Calculated properties

1. TiSiO4 (space group Cmmm): PW91 calculated smallest direct gap 1.061 eV
2. NbAsI (space group P-6m2): PBE (remark: doubtful) mean density of states in a window of roughly ±0.2 eV centred on E_F 0.468 states/eV per atom
3. cubic BST50 (space group Fm-3m), under biaxial strain of -1% in the (111) plane: PBEsol calculated band gap E_g 1.8 eV [experiment: Ba0.5Sr0.5TiO3 (alloy, Pm-3m): optical gap = 3.05 eV (film, spin-coated at 5500 rpm on Si, annealed at 850 C, Tauc plot from reflectance)]
4. Ge3Pb3C2 (space group R3m): revPBE ΔH_f 0.6 eV atom⁻¹
5. rhombohedral KCr7O12 (space group R-3): PBE+U magnetic moment 0.9 Bohr magnetons per atom
6. monoclinic Sr4AgCuO8 (space group C2/m), under biaxial strain of -4.5% in the (001) plane: MACE-MPA-0 (machine-learned potential) volume per atom 14 Å³ per atom
7. hexagonal KCoNiIn9 (space group P-6m2): PBEsol (remark: doubtful: the k-mesh, or the interpolation on it, may be too coarse) mean density of states in a window of roughly ±0.4 eV centred on E_F 0.324 states/eV per atom
8. trigonal In4Ga4SSe7 (space group P3m1), under biaxial strain of +1.5% in the (0001) plane: revPBE+D3(BJ) hole eff. mass (directional harmonic avg.) 0.239 mₑ
9. MnPd2 (space group Pnma), +1.5% uniaxial strain along [001]: PBE magnetic moment 0.0 Bohr magnetons per atom
10. rhombohedral BaSc2TiO6 (space group R32), pressurized to 10 GPa: MACE-MPA-0 (machine-learned potential) volume per atom 13 Å³ per atom
11. hexagonal HfTaAl3C4 (space group P-6m2): PET-OMat-S (machine-learned potential) isotropic shear modulus μ (Hill approximation) 141.2 GPa, E_VRH 342.4 GPa, elastic stiffness constant C11 397.5 GPa, elastic stiffness constant C12 131.4 GPa, elastic stiffness constant C13 103.4 GPa, elastic stiffness constant C33 328.8 GPa
12. orthorhombic In5P2As2Sb (space group Imm2): PET-MAD-S 1.6 (machine-learned potential) isotropic shear modulus μ (Hill approximation) 25.55 GPa, E_VRH 66.55 GPa, Voigt-Reuss-Hill Poisson ratio ν_VRH 0.303, Vickers hardness H_V from an empirical formula 3.857 GPa, longitudinal sound speed in the polycrystalline material 4.131 km/s, polycrystalline shear wave velocity 2.197 km/s
13. SnGeBi4Se8, nanosheet, both in-plane lattice constants changed by +2%: PBE strain-induced change in total energy 5.260 meV atom⁻¹, mean normal membrane stress (tension positive) 1.982 N/m
14. NbS2 (space group R-3m): optB88-vdW volume per atom 20 Å³ per atom
15. monoclinic Hf3ZrTa2N6 (space group C2): PBE volume per atom 11 Å³ per atom
16. B2 rhodium aluminide (space group Pm-3m), pressurized to 3 GPa: PBEsol mean density of states in a window of roughly ±0.2 eV centred on E_F 0.266 states/eV per atom, average band velocity magnitude at E_F 5.756 10⁵ m/s